Calculated properties

Crystal; Case; Functional; Remark; Et − EV (0/-1, m-HfO2) [eV]
O vacancy with 2 La substituting for 2 adjacent Hf near the monoclinic HfO2(001)/amorphous SiO2 interface; located in the monoclinic-phase HfO2, 0.2 Å off interface #1; DFT-HSE06; "one site in one model; one charge is only metastable; the defect moves or rebonds away from this site; this method missed its lab check"; 5.83